First-principles data

r2SCAN gives the monoclinic IrP2(0 1 0) surface [P21/c] (14.5 Å film) a mean distance to the nearest neighbour of 2.243 Å, a distance between the film's outermost nuclei of 13.15 Å and a shortest distance between two atoms of 2.190 Å. PBEsol gives the (110) surface of W2Co3Pt4 [C2/m] (10.3 Å film) a mean distance to the nearest neighbour of 2.507 Å, a distance between the film's outermost nuclei of 8.934 Å and a shortest distance between two atoms of 2.395 Å. r2SCAN predicts that the hexagonal GeC(11-20) surface [P-6m2] (6.4 Å film) has a mean distance to the nearest neighbour of 1.782 Å, a distance between the film's outermost nuclei of 5.083 Å and a shortest distance between two atoms of 1.324 Å. PBEsol gives the tetragonal YFePdSi2(1 0 0) surface [I-4m2] (7.9 Å film) a mean distance to the nearest neighbour of 2.438 Å, a distance between the film's outermost nuclei of 6.173 Å and a shortest distance between two atoms of 2.273 Å. r2SCAN predicts that the tetragonal Pt3AuZn2(1 1 0) surface [P4/mmm] (8.0 Å film) has a mean distance to the nearest neighbour of 2.628 Å, a distance between the film's outermost nuclei of 6.250 Å and a shortest distance between two atoms of 2.547 Å. PBEsol predicts that a slab cut parallel to the (110) plane of GdCu2In (about 9 Å thick, with Lu for the outermost Gd) has a mean distance to the nearest neighbour of 2.748 Å, a height between the outermost atoms of 7.279 Å and a distance from a replaced site to the nearest atom of the rest of the film of 2.736 Å. r2SCAN predicts that the tetragonal Hf5Te4(1 0 1) surface [I4/m] (7.0 Å film) has a mean distance to the nearest neighbour of 2.833 Å, a distance between the film's outermost nuclei of 5.838 Å and a shortest distance between two atoms of 2.769 Å. r2SCAN predicts that the rhombohedral IrCo2NiGa4(11-20) surface [R-3m] (4.1 Å film) has a mean distance to the nearest neighbour of 2.505 Å, a distance between the film's outermost nuclei of 2.235 Å and a shortest distance between two atoms of 2.491 Å. PBEsol gives the (11-20) surface of InAl3N2As2 [P3m1] (9.1 Å film) a mean distance to the nearest neighbour of 2.099 Å, a distance between the film's outermost nuclei of 8.605 Å and a shortest distance between two atoms of 1.801 Å. r2SCAN predicts that the orthorhombic ordered Sb2Se0.5Te2.5(1 0 0) surface [Imm2] (4.3 Å film) has a mean distance to the nearest neighbour of 2.723 Å, a distance between the film's outermost nuclei of 3.791 Å and a shortest distance between two atoms of 2.588 Å. PBEsol predicts that a slab cut parallel to the (110) plane of TiNbMnRu (about 9 Å thick, with Ni for the outermost Mn) has a mean distance to the nearest neighbour of 2.544 Å, a height between the outermost atoms of 6.559 Å and a distance from a replaced site to the nearest atom of the rest of the film of 2.468 Å. PBEsol gives the hexagonal Pt2B(10-11) surface [P63/mmc] (4.9 Å film) a mean distance to the nearest neighbour of 2.054 Å, a distance between the film's outermost nuclei of 3.786 Å and a shortest distance between two atoms of 2.026 Å. PBEsol gives a slab cut parallel to the (010) plane of Co5NiGa6 (about 12 Å thick ({110} on the underlying cubic axes), with Ru for the outermost Co) a mean distance to the nearest neighbour of 2.457 Å, a height between the outermost atoms of 10.85 Å and a distance from a replaced site to the nearest atom of the rest of the film of 2.460 Å. r2SCAN gives the orthorhombic Cr4Ni(0 0 1) surface [Fmmm] (9.9 Å film) a mean distance to the nearest neighbour of 2.403 Å, a distance between the film's outermost nuclei of 7.752 Å and a shortest distance between two atoms of 2.398 Å. HSE06 gives the 2H-CuAlO2(10-10) surface (4.9 Å film) a mean distance to the nearest neighbour of 1.833 Å, a distance between the film's outermost nuclei of 4.224 Å and a shortest distance between two atoms of 1.801 Å. r2SCAN gives the orthorhombic CuSbS(0 1 0) surface [Pnma] (4.0 Å film) a mean distance to the nearest neighbour of 2.276 Å, a distance between the film's outermost nuclei of 2.238 Å and a shortest distance between two atoms of 2.174 Å. r2SCAN predicts that the orthorhombic Co2Ge(1 0 0) surface [Pnma] (9.9 Å film) has a mean distance to the nearest neighbour of 2.339 Å, a distance between the film's outermost nuclei of 8.954 Å and a shortest distance between two atoms of 2.265 Å. r2SCAN predicts that the hexagonal Sc3ZnGa3Ge2(10-10) surface [P-62m] (5.9 Å film) has a mean distance to the nearest neighbour of 2.618 Å, a distance between the film's outermost nuclei of 4.455 Å and a shortest distance between two atoms of 2.564 Å. r2SCAN+rVV10 predicts that a 2D sheet of tetragonal Cu2CrSe4 [I-42m] (2 layers) has a mean distance to the nearest neighbour of 2.289 Å, a height between the outermost atoms of 8.063 Å and a mean spacing of the layers of 5.285 Å. r2SCAN predicts that the (100) surface of Rh3Ga [Pmmn] (6.6 Å film) has a mean distance to the nearest neighbour of 2.635 Å, a distance between the film's outermost nuclei of 4.492 Å and a shortest distance between two atoms of 2.621 Å. r2SCAN gives the cubic Tl2GeF6(1 1 0) surface [Fm-3m] (6.0 Å film) a mean distance to the nearest neighbour of 2.033 Å, a distance between the film's outermost nuclei of 5.185 Å and a shortest distance between two atoms of 1.794 Å. r2SCAN gives the monoclinic NbPt6Ni2(1 0 0) surface [C2/m] (11.0 Å film) a mean distance to the nearest neighbour of 2.606 Å, a distance between the film's outermost nuclei of 9.897 Å and a shortest distance between two atoms of 2.522 Å. r2SCAN gives the (11-20) surface of SnGe3C2 [P3m1] (3.6 Å film) a mean distance to the nearest neighbour of 1.921 Å, a distance between the film's outermost nuclei of 2.933 Å and a shortest distance between two atoms of 1.855 Å. PBEsol gives the hexagonal UHg2(11-20) surface [P6/mmm] (12.7 Å film) a mean distance to the nearest neighbour of 2.925 Å, a distance between the film's outermost nuclei of 10.47 Å and a shortest distance between two atoms of 2.872 Å. HSE06 gives the trigonal BaCo2F6(11-20) surface [P-31m] (8.0 Å film) a mean distance to the nearest neighbour of 2.055 Å, a distance between the film's outermost nuclei of 7.165 Å and a shortest distance between two atoms of 1.921 Å. r2SCAN gives the (110) surface of CrZn4 [I4/m] (12.6 Å film) a mean distance to the nearest neighbour of 2.602 Å, a distance between the film's outermost nuclei of 11.41 Å and a shortest distance between two atoms of 2.567 Å. HSE06 gives the (100) surface of BaMgS2 [Pnma] (7.1 Å film) a mean distance to the nearest neighbour of 2.557 Å, a distance between the film's outermost nuclei of 8.238 Å and a shortest distance between two atoms of 2.308 Å. PBEsol predicts that a slab cut parallel to the (110) plane of WIr3Co2 (about 8 Å thick (on the ordered crystal's own axes), with Ni for the outermost Co) has a mean distance to the nearest neighbour of 2.505 Å, a height between the outermost atoms of 6.541 Å and a distance from a replaced site to the nearest atom of the rest of the film of 2.422 Å. r2SCAN+rVV10 predicts that a 2D sheet of monoclinic WMoS2Te2 [Pm] (1 layer) has a mean distance to the nearest neighbour of 2.501 Å, a height between the outermost atoms of 3.866 Å, a lattice constant a of 3.346 Å and a lattice constant b of 5.729 Å. HSE06 gives the tetragonal LaAgF4(1 0 1) surface [P4/mmm] (13.2 Å film) a mean distance to the nearest neighbour of 2.410 Å, a distance between the film's outermost nuclei of 11.86 Å and a shortest distance between two atoms of 2.290 Å. r2SCAN predicts that the tetragonal Sc5ZrIn4(1 0 1) surface [P4/mmm] (9.7 Å film) has a mean distance to the nearest neighbour of 3.041 Å, a distance between the film's outermost nuclei of 9.197 Å and a shortest distance between two atoms of 2.979 Å. PBEsol gives the trigonal Ca2NiC2(0 1 0) surface [P-3m1] (6.6 Å film) a mean distance to the nearest neighbour of 1.901 Å, a distance between the film's outermost nuclei of 4.617 Å and a shortest distance between two atoms of 1.304 Å.